DFT results

Ga dangling bond with three N back-bonds and added CH₃ near the Si₃N₄ interface on the polar faces of GaN, 0.6 Å into the GaN from interface 1, the Ga face, (0001), of GaN against Si3N4 by r2SCAN (remark: one site in one model; the site was built around H, so may be tight; a lower structure may be missing; its depth differs with its charge; not checked against measurements) → binding energy with respect to a gas-phase CH₃ radical, positive when bound, with charge q = 0 before and after 1.51 eV, passivation energy relative to a free CH₃ radical (positive for binding), mid-gap Fermi level in GaN 0.72 eV